Computed values

HSE06 predicts that Ti3ZnC2 MAX phase has a density of states within about 0.4 eV of the Fermi energy of 0.311 states/eV per atom.

r2SCAN+D3(BJ) predicts that TiSnS4 (No. 156) (ε_biax = -1% in the (0001) plane) (remark: without LO-TO splitting) has a highest optical phonon frequency at Γ of 388 cm⁻¹.

SevenNet-0 (machine-learned potential) gives Rb2YScSeS3 (No. 6) a transverse sound velocity vt of the polycrystalline aggregate of 2.504 km s⁻¹ and a ΘD (elastic) of 275.8 K.

WC gives MgCd2SSe2 (No. 156) a formation enthalpy of -0.83 eV per atom.

PBEsol predicts that MgMn2NAs (No. 63) has a V/N of 11.9 Å³ per atom.

HISS+SOC predicts that BaY (No. 194) has a density of states within about 0.2 eV of the Fermi energy of 1.547 states/eV per atom.

PET-OMAD-S (machine-learned potential) gives B4P2AsSb (No. 115) a C44 of 117.9 GPa, a Poisson's ratio (Voigt–Reuss–Hill average) of 0.204, a Vickers hardness (empirical model) of 15.39 GPa, a longitudinal sound speed in the polycrystalline material of 7.673 km s⁻¹, a transverse sound velocity vt of the polycrystalline aggregate of 4.678 km s⁻¹ and a ΘD (elastic) of 646.8 K.

HSE06 predicts that CoGa2Se4 (I-42m) (-1.5% biaxial strain in the (001) plane) has a unit-cell parameter a of 5.384 Å, a c-axis lattice parameter of 11.51 Å, a density ρ of 5.117 g/cm3, a mean nearest-neighbour (NN) spacing of 2.423 Å, a shortest center-to-vertex distance in the Se coordination polyhedron of 2.420 Å and a longest Se bond length in the first coordination shell of 2.444 Å.

r2SCAN predicts that ilmenite-type ZnSiO3 (No. 148) has a computed VBM–CBM gap of 4.72 eV.

SevenNet-l3i5 (machine-learned potential) predicts that PdAuCuZn (No. 47) (remark: without LO-TO splitting) has a highest optical phonon frequency at Γ of 184 cm⁻¹.

r2SCAN gives Li3AuCl4 (No. 160) a lowest q = 0 optical phonon frequency ν_opt (minus sign if imaginary) of -68.74 cm⁻¹.

PBEsol gives Mg2Pb2SnS5 (R3m) (+2.4% uniaxial strain along [0001]) a lowest q = 0 optical phonon frequency ν_opt (minus sign if imaginary) of 36.37 cm⁻¹.